| Compound | Symmetry | Theory | E$_f$ [eV per atom] |
|---|---|---|---|
| C$_2$LiSi | I$\bar{4}$m2, No. 119 | r²SCAN | 0.41 |
| Bi$_3$Hf$_3$Ni$_3$Sb | R3c, No. 161 | r2SCAN+rVV10 | -0.36 |
| Al$_2$NbTi | P4/mmm, No. 123 | PBEsol | -0.37 |
| Cl$_3$O$_3$Ta$_2$ | Amm2, No. 38 | HSEsol | -2.25 |
| Cu$_2$GeO$_3$ | P$\bar{1}$, No. 2 | r²SCAN | -1.04 |
| O$_{13}$Sc$_2$Ti$_5$ | P$\bar{1}$, No. 2 | r²SCAN | -3.44 |
| phosphorus trifluoride (PF$_3$) | R3m, No. 160 | HSE06+D3 | -2.43 |
| Sr2HfSi2O8 | R-3m | r2SCAN+rVV10 | -3.22 |
| P$_3$SV$_4$ | Pmm2, No. 25 | r²SCAN | -0.97 |
| Na$_3$O$_7$W$_2$ | Cmc2$_1$, No. 36 | PBEsol | -2.15 |
| Y2GaSi2 | Immm | r²SCAN | -0.75 |
| MgNi$_4$O$_8$ | R$\bar{3}$m, No. 166 | r2SCAN+U | -1.19 |